First-principles data

Formula; System; Method; Remark; Result
Si(100)-(2×1), with one H on each dimer atom; reaction Si-H* + HfCl4 → Si-HfCl3* + HCl (ligand exchange on a hydrogen-ended surface), 1.18 nm² cell; HSE06-D3(BJ)//r2SCAN+rVV10; not checked against measurements; "activation energy from the adsorbed state 1.64 eV; ETS − E(separated reactants) 0.94 eV; reverse activation barrier measured from the adsorbed final state 0.23 eV; energetic span of the reaction path, desorption included (largest rise from any state to a later one) 1.80 eV"
a-SiO2 with an OH site density of 4.1 sites/nm²; "reaction C4H12NSi* + H2O → C4H13NOSi + H* at a full inhibitor layer of bis(dimethylamino)dimethylsilane (bound by SiMe2(NMe2)2 + H* → SiC4H12N* + C2H7N; 2.1 per nm²), 1.45 nm² cell"; HSE06-D3(BJ)//r2SCAN+rVV10; "r2SCAN+rVV10 missed its lab check on layers' densities and losses; one patch of a glass that a learned potential made; the slab has a lower form"; "activation barrier from the adsorbed state 1.56 eV; energy of the transition state with respect to the separated reactants 0.97 eV; energy change of reaction from isolated reactants to adsorbed products -0.07 eV; reaction energy from the separated reactants to the separated products 0.63 eV; by-product desorption energy 0.70 eV"